Relaxed structures from a DFT study of Rh on Al's site in Al8SbAs7 (F-43m)

They can include metastable forms and reference structures, such as a clean host or a free molecule. Learned potentials proposed many of the starting structures, and made any amorphous part.

A periodic cell (Al31As28RhSb4), relaxed in r2SCAN with forces of up to 0.13 eV/Å left:
64
Lattice="0 11.485 0 -11.485 0 0 0 0 11.485" pbc="T T T"
As -5.787 0.011 0.004
As -2.889 2.861 0.004
As -8.627 8.6 0.006
As -2.832 8.661 0.008
Sb -11.35 0.14 0.115
Al -4.334 1.418 1.434
Al -7.267 4.233 1.429
Al -1.395 4.246 1.419
Al -10.071 7.159 1.435
Al -7.245 10.078 1.438
Rh -9.798 1.59 1.513
Al -4.233 7.251 1.475
Al -1.44 10.043 1.517
As -5.784 2.858 2.847
As -8.621 5.723 2.85
As -11.438 2.716 2.86
As -2.871 5.702 2.855
As -5.772 8.614 2.863
As -0.014 8.587 2.888
As -8.781 11.456 2.94
As -2.891 11.48 2.88
Al -7.291 1.491 4.238
Al -9.976 4.2 4.226
Al -1.523 7.21 4.245
Al -4.266 9.972 4.247
Al -1.446 1.391 4.336
Al -4.339 4.287 4.288
Al -7.188 7.148 4.297
Al -10.106 9.988 4.386
As -2.88 2.871 5.718
As -5.74 5.737 5.728
Sb -0.004 5.728 5.721
As -8.604 8.588 5.745
Sb -5.749 11.481 5.732
As -8.617 2.869 5.771
As -2.884 8.602 5.753
As -0.034 11.453 5.784
Al -10.071 1.419 7.171
Al -4.238 1.502 7.229
Al -7.167 4.318 7.17
Al -1.512 4.251 7.217
Al -9.99 7.243 7.23
Al -4.322 7.167 7.177
Al -7.233 9.982 7.229
Al -1.459 10.037 7.209
As -8.604 0.008 8.591
As -5.728 2.88 8.59
As -0.001 2.888 8.585
As -8.6 5.774 8.578
As -2.866 5.756 8.613
As -5.728 8.625 8.619
As -0.006 8.627 8.647
As -2.865 0.001 8.653
Al -7.175 1.456 10.011
Al -1.454 1.528 10.013
Al -4.248 4.255 9.983
Al -10.05 4.356 9.977
Al -7.231 7.243 9.985
Al -9.96 10.03 10.012
Al -1.435 7.173 10.075
Al -4.325 10.063 10.083
As -8.627 2.929 11.33
As -11.483 5.722 11.478
Sb -5.733 5.754 11.475

A periodic cell (Al31As28RhSb4, atomic moments summing to 1.3 μB), relaxed in r2SCAN with forces of up to 0.15 eV/Å left:
64
Lattice="0 11.485 0 -11.485 0 0 0 0 11.485" pbc="T T T"
As -2.896 2.882 0
As -8.605 8.591 0
Sb -11.397 0.09 0.087
Al -4.326 1.424 1.425
Al -1.466 4.327 1.422
Al -10.063 7.16 1.425
Al -7.159 10.021 1.421
Al -7.26 4.226 1.461
Al -4.242 7.244 1.479
Al -1.471 10.015 1.517
Rh -9.948 1.539 1.595
As -0.07 2.857 2.848
As -8.629 11.416 2.849
As -2.888 0.004 2.873
As -5.754 2.866 2.855
As -8.62 5.732 2.855
As -2.89 5.746 2.876
As -11.482 8.598 2.873
As -5.74 8.596 2.875
Al -7.257 1.48 4.22
Al -10.006 4.229 4.22
Al -1.506 7.235 4.25
Al -4.252 9.98 4.25
Al -1.463 1.43 4.319
Al -4.332 4.303 4.304
Al -7.183 7.154 4.303
Al -10.057 10.023 4.319
As -8.626 2.86 5.724
As -2.891 2.877 5.742
As -5.75 5.736 5.74
Sb -0.007 5.743 5.741
As -8.609 8.595 5.742
Sb -5.743 11.478 5.741
As -0.005 11.481 5.726
As -2.869 8.617 5.757
Al -10.063 1.424 7.159
Al -4.249 1.501 7.247
Al -7.187 4.299 7.159
Al -1.506 4.253 7.23
Al -9.985 7.237 7.247
Al -4.316 7.171 7.17
Al -7.233 9.979 7.23
Al -1.424 10.062 7.175
As -8.605 0.009 8.592
As -2.843 0.003 8.637
As -11.477 2.881 8.592
As -5.758 2.871 8.604
As -8.615 5.729 8.604
As -2.872 5.758 8.613
As -11.483 8.643 8.637
As -5.728 8.614 8.613
Al -7.181 1.431 10.047
Al -1.466 1.539 10.017
Al -10.054 4.305 10.046
Al -4.263 4.253 9.974
Al -7.233 7.223 9.974
Al -9.947 10.021 10.018
Al -1.429 7.182 10.055
Al -4.305 10.057 10.055
As -8.654 2.833 11.46
Sb -5.742 5.744 11.476
As -0.009 5.737 11.477
As -2.845 8.641 11.479
As -5.749 11.477 11.477

A periodic cell (Al31As28RhSb4, charge +2), relaxed in r2SCAN:
64
Lattice="0 11.485 0 -11.485 0 0 0 0 11.485" pbc="T T T"
As -2.89 2.868 0.004
As -8.617 8.597 0.004
Sb -11.406 0.079 0.051
As -8.681 2.806 0.05
Al -4.322 1.425 1.428
Al -1.466 4.338 1.381
Al -10.062 7.165 1.427
Al -7.148 10.02 1.382
Al -7.252 4.234 1.531
Al -4.256 7.229 1.466
Al -1.494 9.992 1.531
Rh -9.986 1.5 1.575
As -8.601 0.009 2.858
As -2.879 0.013 2.863
As -11.477 2.886 2.857
As -5.72 2.878 2.867
As -2.878 5.739 2.873
As -8.608 5.766 2.866
As -11.474 8.608 2.863
As -5.747 8.607 2.873
Al -7.222 1.55 4.249
Al -9.936 4.264 4.249
Al -1.503 7.243 4.238
Al -4.243 9.983 4.237
Al -1.459 1.402 4.326
Al -4.317 4.319 4.318
Al -7.167 7.169 4.318
Al -10.084 10.027 4.327
As -2.879 2.873 5.732
As -5.746 5.74 5.75
Sb -0.019 5.739 5.732
As -8.613 8.607 5.732
As -2.875 8.611 5.744
Sb -5.747 11.467 5.732
As -0.003 11.484 5.735
As -8.613 2.873 5.761
Al -10.062 1.424 7.159
Al -4.26 1.505 7.241
Al -7.173 4.313 7.183
Al -1.513 4.255 7.23
Al -9.981 7.226 7.241
Al -4.315 7.171 7.169
Al -7.232 9.973 7.231
Al -1.435 10.051 7.158
As -8.612 0.006 8.586
As -11.482 2.874 8.586
As -5.769 2.864 8.625
As -8.622 5.717 8.625
As -2.88 5.75 8.614
As -5.736 8.606 8.613
As -0.018 8.628 8.622
As -2.858 11.468 8.622
Al -7.176 1.379 10.044
Al -1.507 1.554 9.966
Al -4.264 4.248 9.977
Al -10.109 4.311 10.043
Al -7.238 7.222 9.977
Al -1.443 7.176 10.049
Al -9.932 9.979 9.966
Al -4.31 10.043 10.049
Sb -5.768 5.718 11.475
As -0.009 5.751 11.478
As -2.853 8.633 11.477
As -5.735 11.477 11.478

A periodic cell (Al31As28RhSb4, charge -2, atomic moments summing to 1.3 μB), relaxed in r2SCAN with forces of up to 0.18 eV/Å left:
64
Lattice="0 11.485 0 -11.485 0 0 0 0 11.485" pbc="T T T"
Sb -5.759 5.728 0.036
Sb -11.323 0.161 0.146
Al -4.326 1.418 1.428
Al -10.069 7.16 1.427
Al -7.325 4.163 1.458
Al -1.418 4.258 1.468
Al -4.242 7.243 1.48
Al -7.228 10.066 1.47
Al -1.426 10.06 1.451
Rh -9.772 1.699 1.563
As -5.772 2.847 2.862
As -0.019 2.795 2.878
As -8.639 5.716 2.862
As -2.882 5.732 2.869
As -5.752 8.604 2.869
As -0.008 8.611 2.866
As -8.69 11.456 2.889
As -2.875 11.479 2.866
Al -7.298 1.45 4.212
Al -10.036 4.19 4.212
Al -1.5 7.227 4.244
Al -4.259 9.988 4.244
Al -1.445 1.444 4.31
Al -4.338 4.291 4.29
Al -7.194 7.148 4.29
Al -10.045 10.035 4.317
Sb -5.736 0.006 5.744
As -8.624 2.862 5.74
As -2.892 2.877 5.731
Sb -11.482 5.75 5.744
As -5.754 5.732 5.733
As -8.608 8.592 5.734
As -0.02 11.467 5.742
As -2.878 8.609 5.75
Al -10.067 1.419 7.165
Al -4.233 1.5 7.238
Al -7.189 4.297 7.166
Al -1.509 4.254 7.22
Al -4.321 7.166 7.174
Al -9.987 7.253 7.238
Al -7.231 9.979 7.221
Al -1.439 10.049 7.19
As -5.728 2.874 8.588
As -0.019 2.871 8.592
As -8.612 5.76 8.586
As -2.879 5.75 8.621
As -5.737 8.608 8.622
As -0.005 8.627 8.637
As -8.616 11.468 8.593
As -2.859 11.483 8.639
Al -7.178 1.445 10.007
Al -1.435 1.462 10.047
Al -10.043 4.313 10.003
Al -4.267 4.251 10.004
Al -7.236 7.22 10.004
Al -10.025 10.049 10.046
Al -1.432 7.169 10.069
Al -4.319 10.056 10.069
As -8.577 2.917 11.307
As -2.879 2.861 11.482
As -0.007 5.711 11.481
As -8.625 8.607 11.483
As -2.851 8.637 11.482
As -5.778 11.48 11.482

A periodic cell (Al31As28RhSb4, charge -4), relaxed in r2SCAN with forces of up to 0.12 eV/Å left:
64
Lattice="0 11.485 0 -11.485 0 0 0 0 11.485" pbc="T T T"
As -2.846 8.639 0.024
Sb -5.913 5.572 0.163
Sb -11.149 0.337 0.322
Al -4.324 1.418 1.442
Al -10.068 7.162 1.442
Al -1.373 10.113 1.447
Al -1.501 4.314 1.456
Al -4.298 7.188 1.452
Al -7.172 9.984 1.455
Al -7.683 3.803 1.699
Rh -9.508 1.977 1.989
As -0.227 2.847 2.852
As -5.706 2.851 2.881
As -8.635 5.78 2.881
As -2.909 5.767 2.889
As -5.719 8.578 2.89
As -0.033 8.594 2.873
As -8.639 11.258 2.852
As -2.892 11.453 2.873
Al -7.654 1.69 3.848
Al -9.797 3.833 3.849
Al -1.491 1.439 4.311
Al -4.324 4.29 4.312
Al -7.196 7.162 4.312
Al -1.474 7.193 4.293
Al -10.047 9.994 4.311
Al -4.292 10.011 4.294
Sb -5.84 0.121 5.633
Sb -11.364 5.645 5.633
As -0.012 11.473 5.72
As -8.617 2.869 5.793
As -2.904 2.874 5.766
As -5.749 5.737 5.756
As -8.611 8.582 5.767
As -2.865 8.62 5.773
Al -10.061 1.424 7.166
Al -4.262 1.452 7.231
Al -7.193 4.293 7.189
Al -1.481 4.3 7.179
Al -10.033 7.223 7.231
Al -4.309 7.176 7.197
Al -7.185 10.005 7.179
Al -1.422 10.064 7.211
As -5.725 2.867 8.594
As -0.037 2.878 8.577
As -2.88 5.748 8.636
As -8.618 5.76 8.593
As -5.738 8.605 8.636
As -8.608 11.448 8.576
As -2.815 0.017 8.684
As -11.469 8.671 8.683
Al -7.186 1.432 9.993
Al -10.054 4.3 9.994
Al -4.324 4.279 10.035
Al -7.206 7.161 10.035
Al -1.366 1.485 10.128
Al -1.435 7.189 10.07
Al -4.296 10.05 10.07
Al -10.001 10.119 10.128
As -8.682 2.804 11.255
As -2.905 2.873 11.472
As -0.015 5.717 11.483
As -8.613 8.58 11.472
As -5.768 11.47 11.483

A periodic cell (Al31As28RhSb4, charge -3, atomic moments summing to 0.7 μB), relaxed in r2SCAN with forces of up to 0.15 eV/Å left:
64
Lattice="0 11.485 0 -11.485 0 0 0 0 11.485" pbc="T T T"
As -2.864 2.871 0.003
As -8.615 8.621 0.002
Sb -11.251 0.235 0.178
Sb -5.945 5.542 0.23
Al -4.315 1.431 1.433
Al -10.054 7.169 1.432
Al -4.296 7.189 1.417
Al -1.4 10.084 1.404
Al -1.393 4.27 1.466
Al -7.215 10.09 1.468
Rh -9.586 1.882 1.554
Al -7.804 3.679 1.768
As -2.848 0.003 2.847
As -11.483 8.634 2.848
As -8.632 0.045 2.889
As -5.741 2.824 2.901
As -11.426 2.853 2.878
As -8.663 5.741 2.902
As -2.863 5.756 2.852
As -5.728 8.622 2.853
Al -1.487 7.251 4.232
Al -4.237 10.004 4.233
Al -7.248 1.45 4.264
Al -1.399 1.47 4.264
Al -10.042 4.245 4.272
Al -4.319 4.307 4.269
Al -7.177 7.164 4.268
Al -10.018 10.079 4.27
As -2.87 2.885 5.693
As -5.738 5.746 5.72
As -8.598 8.613 5.694
As -2.87 8.62 5.748
As -0.004 11.482 5.72
As -8.606 2.882 5.757
Sb -0.024 5.786 5.792
Sb -5.704 11.47 5.788
Al -10.056 1.43 7.158
Al -4.185 1.512 7.231
Al -7.173 4.313 7.174
Al -1.554 4.264 7.23
Al -4.315 7.172 7.181
Al -9.974 7.302 7.231
Al -7.22 9.936 7.228
Al -1.423 10.065 7.178
As -2.832 0.003 8.645
As -5.69 2.884 8.567
As -0.05 2.871 8.559
As -8.602 5.798 8.564
As 0.001 8.655 8.643
As -8.616 11.437 8.56
As -2.921 5.742 8.656
As -5.745 8.567 8.656
Al -7.153 1.407 9.928
Al -10.081 4.339 9.923
Al -1.412 1.457 10.066
Al -4.339 4.286 10.09
Al -7.2 7.148 10.089
Al -1.44 7.178 10.053
Al -4.31 10.048 10.054
Al -10.03 10.074 10.066
As -8.541 2.953 11.068
As -5.76 0.007 11.462
As -11.48 5.729 11.46
As -2.858 8.629 11.475

A periodic cell (Al31As28RhSb4, charge -1, atomic moments summing to 0.7 μB), relaxed in r2SCAN with forces of up to 0.17 eV/Å left:
64
Lattice="0 11.485 0 -11.485 0 0 0 0 11.485" pbc="T T T"
As -5.793 0.004 0.007
As -2.895 2.876 0.012
As -8.621 8.591 0.005
As -2.844 8.664 0.009
Sb -11.335 0.132 0.123
Al -4.342 1.422 1.432
Al -7.286 4.232 1.426
Al -10.077 7.158 1.433
Rh -9.779 1.559 1.535
Al -1.424 4.279 1.456
Al -4.236 7.25 1.484
Al -7.218 10.041 1.462
Al -1.44 10.05 1.51
As 0.001 2.768 2.808
As -5.8 2.856 2.849
As -2.888 0.008 2.879
As -8.635 5.722 2.859
As -2.895 5.724 2.87
As -5.75 8.598 2.876
As -0.018 8.59 2.889
As -8.731 11.373 2.902
Al -7.315 1.45 4.211
Al -10.04 4.2 4.206
Al -4.261 9.983 4.249
Al -1.435 1.449 4.303
Al -4.355 4.288 4.292
Al -7.193 7.147 4.3
Al -1.527 7.218 4.254
Al -10.079 9.991 4.368
Sb -5.753 0.002 5.736
As -8.639 2.864 5.734
As -2.894 2.877 5.727
As -5.754 5.734 5.737
Sb -0.01 5.74 5.737
As -8.605 8.583 5.758
As -2.883 8.614 5.762
As -0.029 11.472 5.751
Al -10.076 1.423 7.166
Al -4.243 1.504 7.238
Al -7.191 4.3 7.159
Al -1.519 4.255 7.222
Al -9.996 7.247 7.241
Al -4.327 7.172 7.177
Al -7.237 9.985 7.234
Al -1.448 10.06 7.199
As -8.614 0.006 8.597
As -5.745 2.875 8.594
As -0.008 2.891 8.592
As -8.61 5.765 8.579
As -2.878 5.761 8.617
As -5.731 8.624 8.624
As -0.008 8.637 8.642
As -2.857 0.013 8.658
Al -7.202 1.466 10.036
Al -1.445 1.525 10.045
Al -4.259 4.249 9.983
Al -10.051 4.353 10
Al -7.239 7.235 9.983
Al -9.974 10.029 10.029
Al -1.442 7.186 10.071
Al -4.326 10.073 10.081
As -8.65 2.923 11.351
As -0.019 5.733 11.479
Sb -5.736 5.754 11.476

A periodic cell (Al31As28RhSb4, charge -1, atomic moments summing to 2 μB), relaxed in r2SCAN with forces of up to 0.21 eV/Å left:
64
Lattice="0 11.485 0 -11.485 0 0 0 0 11.485" pbc="T T T"
Sb -5.739 5.745 0.002
Sb -11.418 0.068 0.062
Al -4.324 1.424 1.425
Al -1.444 4.301 1.437
Al -10.062 7.163 1.424
Al -7.183 10.04 1.438
Al -7.263 4.224 1.464
Al -4.244 7.24 1.483
Al -1.468 10.018 1.466
Rh -9.934 1.551 1.584
As -2.875 0.002 2.859
As -5.752 2.866 2.862
As -0.035 2.888 2.887
As -8.621 5.736 2.862
As -2.881 5.741 2.872
As -5.742 8.603 2.872
As -0.001 8.611 2.861
As -8.597 11.449 2.886
Al -7.247 1.472 4.237
Al -10.014 4.241 4.238
Al -1.495 7.236 4.244
Al -4.25 9.993 4.243
Al -1.444 1.443 4.3
Al -4.326 4.302 4.301
Al -7.183 7.16 4.301
Al -10.042 10.042 4.3
As -8.622 2.865 5.732
As -2.885 2.875 5.737
As -5.751 5.735 5.739
As -8.612 8.6 5.738
As -2.873 8.615 5.743
As -0.006 11.479 5.724
Sb -0.006 5.758 5.752
Sb -5.729 11.482 5.753
Al -10.063 1.424 7.162
Al -4.245 1.5 7.247
Al -7.188 4.298 7.166
Al -1.5 4.251 7.228
Al -9.985 7.239 7.247
Al -4.316 7.172 7.167
Al -7.236 9.987 7.227
Al -1.431 10.056 7.169
As -5.753 2.871 8.608
As -0.003 2.869 8.601
As -8.616 5.731 8.61
As -2.879 5.748 8.61
As -5.74 8.608 8.609
As -0.007 8.626 8.62
As -8.617 11.484 8.601
As -2.86 11.479 8.621
Al -1.468 1.482 10.015
Al -4.261 4.247 9.989
Al -7.239 7.225 9.989
Al -1.435 7.174 10.049
Al -10.005 10.018 10.014
Al -4.313 10.051 10.049
Al -7.194 1.439 10.051
Al -10.048 4.29 10.053
As -8.626 2.859 11.467
As -2.881 2.868 11.481
As -0.011 5.732 11.475
As -8.618 8.606 11.48
As -2.864 8.622 11.472
As -5.755 11.475 11.476

A periodic cell (Al31As28RhSb4), relaxed in r2SCAN:
64
Lattice="0 11.485 0 -11.485 0 0 0 0 11.485" pbc="T T T"
As -2.859 2.868 0.002
Sb -5.756 5.73 0.023
Al -4.297 1.441 1.421
Al -1.436 4.318 1.433
Al -10.042 7.188 1.42
Al -7.167 10.047 1.431
Al -9.991 1.493 1.492
Al -7.244 4.243 1.514
Al -4.252 7.232 1.492
Al -1.48 10.003 1.475
As -2.846 0.038 2.833
As -11.45 8.635 2.837
As -8.6 0.004 2.864
As -11.479 2.885 2.866
As -5.73 2.888 2.892
As -8.597 5.756 2.894
As -2.86 5.756 2.874
As -5.729 8.625 2.872
Al -1.468 7.282 4.214
Al -4.206 10.027 4.205
Al -1.419 1.441 4.297
Al -7.227 1.494 4.258
Al -9.992 4.259 4.26
Al -4.283 4.35 4.348
Al -7.132 7.202 4.348
Al -10.043 10.064 4.297
As -11.46 0.024 5.722
As -8.598 2.887 5.746
As -2.874 2.859 5.734
Sb -0.017 5.757 5.732
As -8.625 8.61 5.734
As -2.837 8.664 5.674
Sb -5.728 11.471 5.73
As -5.693 5.79 5.885
Rh -4.225 7.243 7.142
Al -1.42 10.068 7.119
Al -10.041 1.443 7.154
Al -4.258 1.485 7.236
Al -7.174 4.308 7.214
Al -1.543 4.285 7.213
Al -10 7.226 7.235
Al -7.197 9.943 7.209
As -5.764 2.837 8.626
As -0.02 2.885 8.601
As -8.643 5.721 8.624
As -3.028 5.745 8.609
As -5.722 8.464 8.594
As -0.02 8.618 8.59
As -8.599 11.461 8.599
As -2.864 11.469 8.591
Al -1.499 1.485 9.979
Al -4.294 4.208 10.023
Al -7.262 7.193 10.011
Al -1.472 7.19 10.017
Al -9.998 9.98 9.976
Al -4.29 10.015 10.017
Al -7.188 1.406 10.058
Al -10.075 4.298 10.059
Sb -11.474 0.006 11.469
As -8.616 2.868 11.483
As -0.018 5.747 11.469
As -8.611 8.621 11.481
As -2.87 8.613 11.482
As -5.737 11.466 11.468

A periodic cell (Al31As28RhSb4, atomic moments summing to 1.3 μB), relaxed in r2SCAN:
64
Lattice="0 11.485 0 -11.485 0 0 0 0 11.485" pbc="T T T"
Sb -5.748 5.738 0.013
As -2.854 8.628 0.017
Al -4.299 1.432 1.427
Al -1.429 4.316 1.426
Al -10.052 7.185 1.427
Al -7.168 10.055 1.424
Al -9.989 1.495 1.488
Al -7.246 4.238 1.488
Al -4.247 7.237 1.491
Al -1.476 10.009 1.502
As -2.863 0.013 2.87
As -5.744 2.865 2.862
As -0.005 2.873 2.864
As -8.62 5.74 2.86
As -2.867 5.741 2.864
As -11.471 8.622 2.869
As -5.744 8.617 2.862
As -8.611 11.479 2.863
Al -7.236 1.487 4.245
Al -9.996 4.248 4.245
Al -1.501 7.248 4.241
Al -4.236 9.982 4.241
Al -1.429 1.435 4.311
Al -4.318 4.32 4.298
Al -7.169 7.168 4.294
Al -10.05 10.057 4.309
As -11.484 0.001 5.737
As -8.614 2.869 5.737
As -2.882 2.877 5.726
As -5.739 5.753 5.744
Sb -0.001 5.752 5.733
As -8.611 8.603 5.724
Sb -5.731 11.482 5.734
As -2.889 8.595 5.771
Al -10.052 1.432 7.154
Al -4.248 1.494 7.233
Al -7.169 4.316 7.155
Al -1.532 4.288 7.209
Al -9.99 7.235 7.233
Rh -4.31 7.17 7.182
Al -7.198 9.95 7.206
Al -1.435 10.047 7.162
As -2.861 0.002 8.606
As -5.747 2.875 8.602
As -0.009 2.893 8.601
As -8.612 5.735 8.602
As -2.916 5.804 8.643
As -11.48 8.623 8.607
As -5.681 8.562 8.637
As -8.59 11.474 8.6
Al -7.166 1.432 10.042
Al -1.489 1.499 9.983
Al -4.266 4.248 9.998
Al -10.052 4.316 10.044
Al -7.238 7.216 9.996
Al -9.983 9.996 9.983
Al -1.424 7.208 10.063
Al -4.274 10.055 10.061
Sb -11.477 0.007 11.476
As -5.738 0.002 11.475
As -8.616 2.866 11.464
As -2.862 2.874 11.482
As -11.481 5.745 11.478
As -8.608 8.621 11.481

A periodic cell (Al31As28RhSb4, charge +2), relaxed in r2SCAN:
64
Lattice="0 11.485 0 -11.485 0 0 0 0 11.485" pbc="T T T"
Sb -0.004 0.009 0.006
Al -4.303 1.432 1.433
Al -1.429 4.31 1.418
Al -10.068 7.198 1.433
Al -7.191 10.072 1.418
Al -9.991 1.51 1.488
Al -7.241 4.259 1.477
Al -4.253 7.246 1.481
Al -1.497 10.002 1.497
As -2.88 5.738 2.839
As -5.761 8.621 2.84
As -8.628 0.001 2.866
As -5.75 2.89 2.867
As -0.015 2.873 2.866
As -8.609 5.752 2.867
As -0.025 8.622 2.883
As -2.877 11.475 2.881
Al -7.249 1.507 4.23
Al -9.992 4.25 4.228
Al -1.51 7.187 4.233
Al -4.309 9.989 4.232
Al -1.434 1.421 4.3
Al -4.268 4.312 4.292
Al -7.187 7.233 4.293
Al -10.079 10.066 4.3
Sb -5.747 0.019 5.734
As -8.611 2.89 5.737
As -2.88 2.857 5.721
Sb -11.481 5.747 5.734
As -8.644 8.62 5.722
As -0.028 11.472 5.739
As -5.7 5.8 5.762
As -2.955 8.541 5.82
Al -10.065 1.435 7.149
Al -4.256 1.504 7.231
Al -1.483 4.226 7.172
Al -7.184 4.318 7.201
Al -9.997 7.242 7.23
Rh -4.327 7.173 7.219
Al -7.272 10.017 7.171
Al -1.438 10.062 7.227
As -8.616 0.015 8.617
As -2.876 0.019 8.611
As -5.753 2.872 8.6
As -0.001 2.882 8.618
As -8.629 5.748 8.602
As -2.887 5.784 8.565
As -11.48 8.625 8.611
As -5.718 8.612 8.567
Al -7.181 1.449 10.05
Al -1.491 1.504 9.993
Al -4.287 4.242 9.985
Al -10.053 4.319 10.05
Al -7.257 7.211 9.989
Al -9.994 10.01 9.991
Al -1.417 7.236 10.062
Al -4.265 10.082 10.062
As -5.756 0.007 11.471
As -8.619 2.882 11.473
As -2.872 2.884 11.475
As -0.008 5.745 11.471
Sb -5.74 5.755 11.48
As -8.617 8.628 11.475
As -2.873 8.627 11.482

A periodic cell (Al31As28RhSb4, charge +2, atomic moments summing to 1.2 μB), relaxed in r2SCAN:
64
Lattice="0 11.485 0 -11.485 0 0 0 0 11.485" pbc="T T T"
As -2.859 2.865 0.003
Sb -5.753 5.732 0.002
As -8.618 8.624 0.004
Al -4.299 1.43 1.428
Al -1.42 4.311 1.424
Al -10.054 7.185 1.428
Al -7.173 10.064 1.425
Al -9.977 1.507 1.496
Al -7.243 4.241 1.501
Al -4.225 7.259 1.496
Al -1.483 10 1.485
As -2.855 0.012 2.853
As -5.732 2.887 2.878
As -0.002 2.875 2.868
As -2.865 5.736 2.859
As -8.597 5.752 2.878
As -11.472 8.629 2.853
As -5.748 8.619 2.859
As -8.609 11.482 2.868
Al -7.231 1.513 4.245
Al -9.971 4.253 4.245
Al -1.479 7.26 4.223
Al -4.224 10.005 4.223
Al -1.418 1.425 4.297
Al -4.276 4.326 4.323
Al -7.158 7.208 4.323
Al -10.059 10.066 4.297
As -11.479 0.004 5.728
As -8.602 2.881 5.747
As -2.874 2.852 5.719
Sb -0.005 5.744 5.728
As -8.633 8.61 5.719
Sb -5.741 11.478 5.729
As -5.704 5.78 5.828
As -2.888 8.595 5.752
Al -10.05 1.434 7.152
Al -4.234 1.503 7.242
Al -1.508 4.245 7.19
Al -7.177 4.307 7.211
Rh -4.286 7.198 7.191
Al -9.981 7.25 7.242
Al -7.239 9.975 7.19
Al -1.418 10.066 7.162
As -5.761 2.847 8.617
As -0.006 2.88 8.606
As -8.636 5.723 8.617
As -2.942 5.75 8.591
As -5.734 8.542 8.591
As -0.011 8.618 8.598
As -8.604 11.477 8.606
As -2.866 11.473 8.599
Al -1.491 1.501 9.982
Al -4.261 4.219 10.008
Al -7.265 7.224 10.007
Al -1.435 7.203 10.041
Al -9.982 9.993 9.982
Al -4.281 10.048 10.041
Al -7.182 1.417 10.059
Al -10.067 4.302 10.059
Sb -11.482 0.001 11.473
As -8.614 2.87 11.472
As -0.009 5.741 11.472
As -2.866 8.618 11.472
As -5.742 11.476 11.472

A periodic cell (Al31As28RhSb4, charge -2, atomic moments summing to 1.4 μB), relaxed in r2SCAN:
64
Lattice="0 11.485 0 -11.485 0 0 0 0 11.485" pbc="T T T"
As -5.741 0.004 0.001
As -2.865 2.864 0.008
As -11.478 5.743 0.002
As -8.619 8.619 0.007
Al -4.301 1.44 1.425
Al -1.438 4.316 1.433
Al -10.043 7.183 1.426
Al -7.168 10.046 1.433
Al -9.992 1.492 1.489
Al -7.232 4.252 1.497
Al -4.254 7.229 1.486
Al -1.496 9.988 1.486
As -2.866 0.026 2.848
As -11.459 8.618 2.848
As -5.733 2.872 2.87
As -0.002 2.874 2.868
As -2.871 5.742 2.877
As -8.612 5.75 2.871
As -5.741 8.613 2.876
As -8.61 11.482 2.868
Al -1.489 7.276 4.24
Al -4.209 9.997 4.239
Al -1.435 1.435 4.312
Al -7.23 1.492 4.254
Al -9.993 4.254 4.254
Al -4.345 4.346 4.349
Al -7.138 7.14 4.348
Al -10.048 10.048 4.312
As -11.466 0.017 5.734
As -8.611 2.874 5.742
As -2.871 2.877 5.736
Sb -0.016 5.739 5.738
As -8.607 8.612 5.737
As -2.824 8.662 5.68
Sb -5.745 11.469 5.739
As -5.705 5.78 5.813
Al -7.148 4.335 7.145
Rh -4.229 7.252 7.127
Al -1.439 10.045 7.121
Al -10.044 1.44 7.159
Al -4.255 1.488 7.23
Al -9.996 7.228 7.231
Al -1.529 4.276 7.271
Al -7.208 9.955 7.271
As -8.615 0.006 8.607
As -11.477 2.869 8.607
As -5.748 2.872 8.613
As -8.611 5.736 8.612
As -2.94 5.758 8.596
As -5.724 8.544 8.594
As -0.019 8.609 8.604
As -2.875 11.466 8.604
Al -7.171 1.428 10.047
Al -1.501 1.486 9.98
Al -10.055 4.314 10.046
Al -4.223 4.252 9.981
Al -1.469 7.13 10.021
Al -7.23 7.261 9.98
Al -9.999 9.983 9.979
Al -4.353 10.015 10.02
Sb 0.001 0 11.478
As -8.612 2.872 11.477
Sb -5.749 5.735 11.475
As -2.872 8.612 11.47

A periodic cell (Al31As28RhSb4, charge -4), relaxed in r2SCAN:
64
Lattice="0 11.485 0 -11.485 0 0 0 0 11.485" pbc="T T T"
As -5.728 0.033 0.003
As -11.451 5.757 0.003
Al -4.281 1.458 1.434
Al -1.43 4.318 1.422
Al -10.026 7.203 1.434
Al -7.166 10.054 1.422
Al -9.987 1.498 1.48
Al -7.211 4.274 1.472
Al -4.25 7.233 1.478
Al -1.513 9.971 1.494
As -8.607 0.004 2.862
As -2.871 0.023 2.854
As -11.482 2.876 2.862
As -5.724 2.896 2.859
As -2.864 5.741 2.866
As -8.588 5.761 2.861
As -11.461 8.612 2.854
As -5.742 8.621 2.866
Al -7.218 1.505 4.24
Al -9.98 4.265 4.239
Al -1.435 1.429 4.31
Al -1.533 7.313 4.256
Al -10.055 10.049 4.309
Al -4.17 9.951 4.256
Al -4.351 4.372 4.364
Al -7.111 7.133 4.364
As -8.604 2.88 5.726
As -2.855 2.888 5.728
Sb -0.02 5.748 5.721
As -8.596 8.629 5.728
Sb -5.735 11.464 5.721
As -0.003 11.479 5.748
As -5.654 5.829 5.825
As -2.92 8.564 5.756
Al -10.044 1.44 7.138
Al -7.114 4.368 7.104
Al -1.508 9.976 7.109
Al -4.248 1.497 7.217
Al -9.987 7.236 7.217
Rh -4.241 7.242 7.237
Al -1.499 4.264 7.29
Al -7.219 9.984 7.29
As -8.621 0.04 8.603
As -11.443 2.864 8.603
As -5.733 2.898 8.595
As -8.586 5.75 8.594
As -2.872 5.755 8.57
As -5.728 8.611 8.57
As -0.02 8.606 8.595
As -2.879 11.465 8.595
Al -4.168 4.279 9.932
Al -7.206 7.314 9.932
Al -7.159 1.454 10.033
Al -1.5 1.491 9.958
Al -10.029 4.325 10.034
Al -1.471 7.117 9.999
Al -9.993 9.985 9.959
Al -4.367 10.013 9.999
Sb -5.731 5.753 11.42
As -2.873 8.611 11.449
As -8.598 2.885 11.47
As -2.854 2.869 11.48
As -8.614 8.63 11.48
Sb -0.006 11.479 11.473
